Calculated properties

C-type La2O3, Sb-on-La substitution (Sb_La), substitutional site 8a, coordination number 6 with O ligands, mean bond length at the site 2.45 Å | r2SCAN with HSE06 band edges (remark: such peaks were too low in GaN) | peak emission energy Eem for hole capture at charge -2 (if radiative): 2.52 eV
ordered inverse spinel Zn2SnO4 (P4_122), Ag in an interstitial position (Ag_i) | r2SCAN with HSE06 band edges (remark: a lower state may be missing; such peaks were too low in GaN) | peak emission energy Eem for electron capture at charge +2 (if radiative): 1.32 eV
Mg3CdTe4 (P-43m), interstitial Au, an ordered alloy | r2SCAN+rVV10 with HSE06 band edges (remark: a lower state may be missing; such peaks were too low in GaN) | peak emission energy Eem for hole capture at charge -1 (if radiative): 1.52 eV
ordered In0.5Al0.5P (P-4m2), Zr-on-In substitution (Zr_In) | r2SCAN with HSE06 band edges + a polaron self-interaction correction (remark: such peaks were too low in GaN; this method missed its lab check on levels) | peak emission energy Eem for hole capture at charge 0 (if radiative): 1.28 eV
InAl3As4 (P-43m), Pt on In's site, an ordered alloy | r2SCAN with HSE06 band edges (remark: such peaks were too low in GaN) | peak emission energy Eem for hole capture at charge -1 (if radiative): 0.98 eV
ordered Mg0.5Zn0.5Se (P-4m2), As-on-Zn substitution (As_Zn), ordered alloy | r2SCAN+rVV10 with HSE06 band edges (remark: such peaks were too low in GaN) | peak emission energy Eem for hole capture at charge 0 (if radiative): 0.94 eV
Al2SbAs (P-4m2), Ni on Al's site, an ordered alloy | r2SCAN+rVV10 with HSE06 band edges (remark: such peaks were too low in GaN; this method missed its lab check on levels) | peak emission energy Eem for electron capture at charge 0 (if radiative): 0.61 eV